Calculated properties

formula	symmetry	theory	remark	energy of mixing from NiAu4Ag and NiIn4Ag in the P4/mmm structure [meV/atom]
Ni2In5Au3Ag2	Imm2	r²SCAN	doubtful: the cell and its end members may not have kept one structure	-70.40